DFT results

| compound | symmetry | system | functional | result |
|---|---|---|---|---|
| Ba<sub>2</sub>YFe<sub>3</sub>O<sub>8</sub> | P4/mmm | ε<sub>biax</sub> = -1.5% in the (100) plane | CHGNet 0.3.0 (machine-learned potential) | volume per atom 13 Å^3/atom |
| Ti<sub>4</sub>SnS<sub>10</sub> | C2/m | with the lattice vectors of Hf<sub>4</sub>SnS<sub>10</sub> | HSE06+D3(BJ) | calculated E<sub>g</sub>^dir 1.381 eV |